Computed values

Compound; System; Theory; Remark; Initial-state Ga 1s binding-energy shift (relative to its element's mean in the defect-free film) [eV]; Initial-state Ga 1s binding-energy shift (relative to the same atom without the defect) [eV]
a-Ga-Zn-O (cation ratio Ga:Zn = 1:1); "Ga atom (bonded to 4 O; 2.81 Å from the defect) at interstitial H (charge -1; as a hydroxyl; nearest metals Zn at 2.4 Å, Zn at 2.5 Å, Ga at 2.6 Å, Ga at 2.8 Å and Zn at 3.0 Å)"; DFT (r2SCAN); "not checked against measurements; a learned potential made the glass; metals trap two of the electrons; includes a lasting rearrangement of the glass; without the cell's charged background, about 0.2 eV higher per unit of positive charge; with the core hole its sign may differ"; -0.49; -0.06
amorphous InGaZnO4; "Ga atom (bonded to 4 O; 3.95 Å from the defect) at an O vacancy with one H 2.7 Å away (charge -1; as H on metal; the missing O was bonded to 1 In and 2 Zn; the metals nearest to the vacant site are Zn at 1.2 Å, Zn at 1.8 Å, In at 2.3 Å, Ga at 2.9 Å and Ga at 2.9 Å)"; DFT (r2SCAN); "not checked against measurements; a learned potential made the glass; metals trap two of the electrons, and in HSE06 such forms are almost never as stable as charge +1; without the cell's charged background, about 0.2 eV higher per unit of positive charge; with the core hole its sign may differ"; 0.46; 0.07
amorphous In-Ga-Zn oxide (In:Ga:Zn = 1:2:1); "Ga atom (bonded to 5 O; to 4 O without the defect; 2.34 Å from the defect) at interstitial H (charge -1; as a hydroxyl; nearest metals Ga at 2.3 Å, Ga at 2.4 Å, In at 2.5 Å, Ga at 2.6 Å and In at 2.9 Å)"; DFT (r2SCAN); "not checked against measurements; a learned potential made the glass; metals trap two of the electrons, and in HSE06 such forms are almost never as stable as charge +1; includes a lasting rearrangement of the glass; without the cell's charged background, about 0.2 eV higher per unit of positive charge; with the core hole its sign may differ"; -0.23; -0.23
a-In-Ga-O (cation ratio In:Ga = 1:5); "Ga atom (bonded to 4 O; 2.27 Å from the defect) at interstitial H (charge -1; as H on metal; nearest metals Ga at 1.5 Å, Ga at 2.3 Å, Ga at 2.9 Å, Ga at 3.3 Å and In at 3.4 Å)"; DFT (r2SCAN); "not checked against measurements; a learned potential made the glass; usually not the lowest form at this charge; without the cell's charged background, about 0.2 eV higher per unit of positive charge; with the core hole its sign may differ"; -0.07; 0.09
amorphous In-Ga-Zn oxide (In:Ga:Zn = 1:4:1); "Ga atom (bonded to 4 O; 3.32 Å from the defect) at an O vacancy (charge 0; the missing O was bonded to 2 Ga and 1 Zn; nearest metals Zn at 1.3 Å, Ga at 1.5 Å, Ga at 2.9 Å, Ga at 3.2 Å and Ga at 3.3 Å)"; DFT (r2SCAN); "not checked against measurements; a learned potential made the glass; with the core hole its sign may differ"; -0.18; 0.02
amorphous In-Ga-Zn oxide (In:Ga:Zn = 2:1:3); "Ga atom (bonded to 4 O; 3.18 Å from the defect) at an O vacancy (charge +2; the missing O was bonded to 1 Ga and 3 Zn; nearest metals Zn at 2.2 Å, Ga at 2.2 Å, Zn at 2.2 Å, Zn at 2.6 Å and Ga at 3.2 Å)"; DFT (r2SCAN); "not checked against measurements; a learned potential made the glass; includes a lasting rearrangement of the glass; without the cell's charged background, about 0.2 eV higher per unit of positive charge; with the core hole its sign may differ"; 0.29; 0.07
a-In-Ga-O (cation ratio In:Ga = 1:2); "Ga atom (bonded to 5 O; 2.86 Å from the defect) at an O vacancy holding one H (charge +1; as H on metal; the missing O was bonded to 3 Ga; nearest metals Ga at 1.9 Å, Ga at 1.9 Å, Ga at 2.6 Å, In at 3.2 Å and Ga at 3.3 Å)"; DFT (r2SCAN); "not checked against measurements; a learned potential made the glass; without the cell's charged background, about 0.2 eV higher per unit of positive charge; with the core hole its sign may differ"; -0.34; -0.07
a-Ga-Zn-O (cation ratio Ga:Zn = 5:1); "Ga atom (bonded to 4 O; to 5 O without the defect; 3.66 Å from the defect) at an O vacancy (charge 0; the missing O was bonded to 3 Ga and 1 Zn; nearest metals Ga at 1.4 Å, Ga at 1.8 Å, Zn at 2.6 Å, Ga at 2.8 Å and Ga at 3.5 Å)"; DFT (r2SCAN); "not checked against measurements; a learned potential made the glass; includes a lasting rearrangement of the glass; with the core hole its sign may differ"; -0.17; -0.28
amorphous InGaZnO_x (In/Ga/Zn molar ratio 3/1/1); "Ga atom (bonded to 5 O; 3.70 Å from the defect) at an O vacancy with one H 3.9 Å away (charge +1; as H on metal; the missing O was bonded to 1 In and 3 Zn; the metals nearest to the vacant site are Zn at 2.0 Å, Zn at 2.1 Å, Zn at 2.4 Å, In at 2.5 Å and In at 3.0 Å)"; DFT (r2SCAN); "not checked against measurements; a learned potential made the glass; without the cell's charged background, about 0.2 eV higher per unit of positive charge; with the core hole its sign may differ"; -0.18; 0.06
amorphous Ga2O3; "Ga atom (bonded to 6 O; 3.95 Å from the defect) at interstitial H (charge -1; as H on metal; nearest metals Ga at 1.5 Å, Ga at 2.4 Å, Ga at 3.1 Å, Ga at 3.2 Å and Ga at 3.3 Å)"; DFT (r2SCAN); "not checked against measurements; a learned potential made the glass; usually not the lowest form at this charge; without the cell's charged background, about 0.2 eV higher per unit of positive charge; with the core hole its sign may differ"; -0.42; -0.10
amorphous InGaZnO_x (In/Ga/Zn molar ratio 3/2/1); "Ga atom (bonded to 4 O; to 5 O without the defect; 2.46 Å from the defect) at interstitial H (charge -1; as a hydroxyl; nearest metals Ga at 2.4 Å, Ga at 2.5 Å, In at 2.6 Å, In at 2.9 Å and Ga at 3.3 Å)"; DFT (r2SCAN); "not checked against measurements; a learned potential made the glass; metals trap two of the electrons, and in HSE06 such forms are almost never as stable as charge +1; without the cell's charged background, about 0.2 eV higher per unit of positive charge; with the core hole its sign may differ"; -0.09; 0.15
amorphous In-Ga-Zn oxide (In:Ga:Zn = 1:1:4); "Ga atom (bonded to 4 O; 3.63 Å from the defect) at interstitial H (charge +1; as a hydroxyl; nearest metals Zn at 2.4 Å, In at 2.5 Å, Zn at 2.5 Å, In at 2.6 Å and Zn at 2.7 Å)"; DFT (r2SCAN); "not checked against measurements; a learned potential made the glass; includes a lasting rearrangement of the glass; without the cell's charged background, about 0.2 eV higher per unit of positive charge; with the core hole its sign may differ"; -0.19; -0.14
amorphous InGaZnO_x (In/Ga/Zn molar ratio 10/1/1); "Ga atom (bonded to 4 O; to 5 O without the defect; 3.09 Å from the defect) at interstitial H (charge -1; as a hydroxyl; nearest metals In at 2.5 Å, In at 2.6 Å, In at 2.7 Å, In at 2.7 Å and In at 3.0 Å)"; DFT (r2SCAN); "not checked against measurements; a learned potential made the glass; it may ionize in a larger cell; metals trap two of the electrons, and in HSE06 such forms are almost never as stable as charge +1; includes a lasting rearrangement of the glass; without the cell's charged background, about 0.2 eV higher per unit of positive charge; with the core hole its sign may differ"; 0.04; 0.01
amorphous InGaZnO_x (In/Ga/Zn molar ratio 2/3/1); "Ga atom (bonded to 4 O; 2.57 Å from the defect) at an O vacancy holding two H (charge +2; as one H on metal and a hydroxyl; the missing O was bonded to 2 In and 1 Ga; nearest metals Ga at 1.8 Å, In at 2.1 Å, In at 2.5 Å, Ga at 2.9 Å and Zn at 3.1 Å)"; DFT (r2SCAN); "not checked against measurements; a learned potential made the glass; without the cell's charged background, about 0.2 eV higher per unit of positive charge; with the core hole its sign may differ"; -0.20; 0.05
a-In-Ga-O (cation ratio In:Ga = 1:1); "Ga atom (bonded to 4 O; 2.77 Å from the defect) at an O vacancy holding two H (charge +2; as one H on metal and a hydroxyl; the missing O was bonded to 2 In and 2 Ga; nearest metals Ga at 2.0 Å, In at 2.3 Å, Ga at 2.3 Å, In at 3.0 Å and In at 3.3 Å)"; DFT (r2SCAN); "not checked against measurements; a learned potential made the glass; without the cell's charged background, about 0.2 eV higher per unit of positive charge; with the core hole its sign may differ"; -0.42; -0.02
a-Ga-Zn-O (cation ratio Ga:Zn = 2:1); "Ga atom (bonded to 4 O; 3.93 Å from the defect) at an O vacancy holding one H (charge +1; as H on metal; the missing O was bonded to 2 Ga and 2 Zn; nearest metals Zn at 1.9 Å, Ga at 1.9 Å, Zn at 2.4 Å, Ga at 2.4 Å and Zn at 3.4 Å)"; DFT (r2SCAN); "not checked against measurements; a learned potential made the glass; without the cell's charged background, about 0.2 eV higher per unit of positive charge; with the core hole its sign may differ"; 0.32; 0.04
a-In-Ga-O (cation ratio In:Ga = 3:1); "Ga atom (bonded to 4 O; 3.54 Å from the defect) at an O vacancy (charge +2; the missing O was bonded to 2 In and 1 Ga; nearest metals Ga at 2.3 Å, In at 2.5 Å, In at 2.5 Å, Ga at 2.6 Å and In at 2.9 Å)"; DFT (r2SCAN); "not checked against measurements; a learned potential made the glass; without the cell's charged background, about 0.2 eV higher per unit of positive charge; with the core hole its sign may differ"; 0.11; -0.03
amorphous In-Ga-Zn oxide (In:Ga:Zn = 1:3:6); "Ga atom (with a share of the trapped electrons; neighbours O at 1.89, 1.93 and 1.95 Å; nearest metal Zn at 2.55 Å; 2.29 Å from the defect) at interstitial H (charge -1; as a hydroxyl; nearest metals Ga at 2.3 Å, Zn at 2.3 Å, Zn at 2.6 Å, Zn at 2.7 Å and Zn at 2.8 Å)"; DFT (r2SCAN); "not checked against measurements; a learned potential made the glass; metals trap two of the electrons, and in HSE06 such forms are almost never as stable as charge +1; without the cell's charged background, about 0.2 eV higher per unit of positive charge; with the core hole its sign may differ"; 0.04; -0.05
amorphous InGaZnO_x (In/Ga/Zn molar ratio 1/3/2); "Ga atom (bonded to 4 O; 3.57 Å from the defect) at an O vacancy (charge 0; the missing O was bonded to 1 Ga and 3 Zn; nearest metals Zn at 1.2 Å, Ga at 1.4 Å, Zn at 3.0 Å, Zn at 3.2 Å and Ga at 3.2 Å)"; DFT (r2SCAN); "not checked against measurements; a learned potential made the glass; includes a lasting rearrangement of the glass; with the core hole its sign may differ"; 0.00; -0.12
amorphous In-Ga oxide (In:Ga = 2:1); "Ga atom (bonded to 5 O; 3.60 Å from the defect) at an O vacancy holding one H (charge +1; as H on metal; the missing O was bonded to 3 In and 1 Ga; nearest metals In at 2.2 Å, In at 2.2 Å, In at 2.2 Å, Ga at 2.3 Å and Ga at 4.0 Å)"; DFT (r2SCAN); "not checked against measurements; a learned potential made the glass; without the cell's charged background, about 0.2 eV higher per unit of positive charge; with the core hole its sign may differ"; -0.04; 0.14
amorphous InGaZnO_x (In/Ga/Zn molar ratio 1/1/2); "Ga atom (bonded to 4 O; 3.39 Å from the defect) at interstitial H (charge +1; as a hydroxyl; nearest metals Zn at 2.4 Å, Zn at 2.6 Å, Ga at 2.6 Å, In at 2.8 Å and Ga at 2.8 Å)"; DFT (r2SCAN); "not checked against measurements; a learned potential made the glass; without the cell's charged background, about 0.2 eV higher per unit of positive charge; with the core hole its sign may differ"; 0.38; 0.09